First-principles data

Li₃PrBi₂ (P3̄m1), (0001) surface, outermost layer half a layer of Li, subsurface Li and Bi; DFT (r2SCAN); change in distance of the outermost Li atoms from the slab midplane on relaxation -0.52 Å
Li₂NbF₆ (P3̄1m), (101̄0) surface, outermost layer LiF₂, subsurface NbF₂; DFT (r2SCAN); change in distance of the outermost F atoms from the slab midplane on relaxation -0.06 Å; change in distance of the outermost Li atoms from the slab midplane on relaxation -0.23 Å
Heusler HoPd₂Sn, (111) surface, outermost layer half a layer of Sn, subsurface Pd; DFT (r2SCAN); change in distance of the outermost Sn atoms from the slab midplane on relaxation -0.18 Å
Mg3Sb2 (P-3m1), (0001) surface, ending in half a plane of Mg over Sb; r²SCAN+rVV10; change in distance of the outermost Mg atoms from the slab midplane on relaxation -0.90 Å
Ba3GeO (I4/mcm), (101) surface, ending in half a plane of BaGe over Ba; r²SCAN+rVV10; change in distance of the outermost Ba atoms from the slab midplane on relaxation -0.41 Å; change in distance of the outermost Ge atoms from the slab midplane on relaxation -0.50 Å
AgGaTeSe (Cc), (010) surface, ending in GaSe over AgTe; r²SCAN+rVV10; change in distance of the outermost Ga atoms from the slab midplane on relaxation -0.63 Å; change in distance of the outermost Se atoms from the slab midplane on relaxation 0.39 Å
ordered RhIn₀.₇₅Ga₀.₂₅ (P4/mmm), (104) surface, outermost layer Rh₄In₃Ga, subsurface Rh₄In₃Ga; DFT (r2SCAN); change in distance of the outermost Ga atoms from the slab midplane on relaxation -0.11 Å
SrPdAgGe₂ (I4̄m2), (112) surface, outermost layer Ge, subsurface SrPdAg; DFT (r2SCAN); change in distance of the outermost Ge atoms from the slab midplane on relaxation 0.03 Å
Sc₂Ni₂Sn (P4/mbm), (110) surface, outermost layer half a layer of Sn, subsurface Sc; DFT (r2SCAN); change in distance of the outermost Sn atoms from the slab midplane on relaxation -0.05 Å
Cu₂SiSe₃ (Cmc2₁), (010) surface, outermost layer Cu₂SiSe₃, subsurface Cu₂SiSe₃; DFT (r2SCAN); change in distance of the outermost Se atoms from the slab midplane on relaxation 0.10 Å; change in distance of the outermost Si atoms from the slab midplane on relaxation -0.96 Å; change in distance of the outermost Cu atoms from the slab midplane on relaxation -0.73 Å
BaY₂O₄ (Pnma), (100) surface, outermost layer half a layer of Ba, subsurface O; DFT (r2SCAN); change in distance of the outermost Ba atoms from the slab midplane on relaxation -0.10 Å
ZnGa2O4 (Imma), (001) surface, ending in half a plane of Ga2O4 over Ga; DFT (r2SCAN); change in distance of the outermost O atoms from the slab midplane on relaxation 0.20 Å; change in distance of the outermost Ga atoms from the slab midplane on relaxation -0.46 Å
YTi₄N₆ (Cmcm), (130) surface, outermost layer half a layer of YN, subsurface N; DFT (r2SCAN); change in distance of the outermost N atoms from the slab midplane on relaxation 0.06 Å; change in distance of the outermost Y atoms from the slab midplane on relaxation -0.03 Å
zircon-type YAsO₄ (I4₁/amd), (101) surface, outermost layer Y, subsurface 2 O; DFT (r2SCAN); change in distance of the outermost Y atoms from the slab midplane on relaxation -0.33 Å
Mn₂GeC (P6₃/mmc), (101̄0) surface, outermost layer Ge (out of Mn₂Ge), subsurface 2 Mn (out of Mn₂Ge) and 2 C; DFT (r2SCAN); change in distance of the outermost Ge atoms from the slab midplane on relaxation -0.01 Å
NiSc₇Br₁₂ (R3̄), (101̄0) surface, outermost layer Br, subsurface Br, Br, Sc, Br, Sc, Br, ScBr and NiSc; r²SCAN+rVV10; change in distance of the outermost Br atoms from the slab midplane on relaxation -0.06 Å
In₂SnBi₂ (C2/m), (311̄) surface, outermost layer In₂SnBi₂, subsurface In₂SnBi₂; r²SCAN+rVV10; change in distance of the outermost In atoms from the slab midplane on relaxation -0.04 Å; change in distance of the outermost Sn atoms from the slab midplane on relaxation -0.18 Å
Cr₃Rh (Pm3̄n), (110) surface, outermost layer half a layer of Rh, subsurface Cr; DFT (r2SCAN); change in distance of the outermost Rh atoms from the slab midplane on relaxation -0.13 Å
Sc₆PS₅ (C2/m), (010) surface, outermost layer Sc₂S₂, subsurface Sc₂PS; DFT (r2SCAN); change in distance of the outermost Sc atoms from the slab midplane on relaxation -0.19 Å; change in distance of the outermost S atoms from the slab midplane on relaxation 0.07 Å
Cd₂Sn₂Sb₃P (C2), (100) surface, outermost layer half a layer of Sb, subsurface Sn; r²SCAN+rVV10; change in distance of the outermost Sb atoms from the slab midplane on relaxation 0.11 Å
MnCoB₃ (Cmcm), (010) surface, outermost layer Co, subsurface B; DFT (r2SCAN); change in distance of the outermost Co atoms from the slab midplane on relaxation -0.06 Å
Li4Si2H (Cmmm), (021) surface, ending in half a plane of Li over Li and Si; DFT (r2SCAN); change in distance of the outermost Li atoms from the slab midplane on relaxation -0.19 Å
Ni₂W(CN)₈ (I4/mcm), (101) surface, outermost layer C, subsurface C (out of CN), N (out of CN) and N; DFT (r2SCAN); change in distance of the outermost C atoms from the slab midplane on relaxation -0.94 Å
Cr₅B₃ (I4/mcm), (001) surface, outermost layer half a layer of B, subsurface 2 Cr; DFT (r2SCAN); change in distance of the outermost B atoms from the slab midplane on relaxation -0.34 Å
Tl₃PS₄ (Pnma), (011) surface, outermost layer S, subsurface Tl; r²SCAN+rVV10; change in distance of the outermost S atoms from the slab midplane on relaxation -0.07 Å
CdBeTe₂ (Pmc2₁), (010) surface, outermost layer Te, subsurface Be; r²SCAN+rVV10; change in distance of the outermost Te atoms from the slab midplane on relaxation 0.15 Å
BiIn3Te2 (I4/mmm), (001) surface, ending in Te over In; r²SCAN+rVV10; change in distance of the outermost Te atoms from the slab midplane on relaxation 0.16 Å
Ta₂O₅ (Pmma), (102) surface, outermost layer half a layer of TaO, subsurface O; DFT (r2SCAN); change in distance of the outermost Ta atoms from the slab midplane on relaxation -0.12 Å; change in distance of the outermost O atoms from the slab midplane on relaxation 0.51 Å
BaAl₂Te₄ (P4/nbm), (110) surface, outermost layer half a layer of Ba, subsurface Te; r²SCAN+rVV10; change in distance of the outermost Ba atoms from the slab midplane on relaxation -0.56 Å
CaMn2Bi2 (P21/m), (001) surface, ending in Bi over Mn; DFT (r2SCAN); change in distance of the outermost Bi atoms from the slab midplane on relaxation 0.02 Å
Zr2Sb (I4/mmm), (001) surface, ending in Zr over Sb; DFT (r2SCAN); change in distance of the outermost Zr atoms from the slab midplane on relaxation -0.40 Å
KNa₂P₃O₉ (P1̄), (100) surface, outermost layer O, subsurface KO₂; DFT (r2SCAN); change in distance of the outermost O atoms from the slab midplane on relaxation -0.14 Å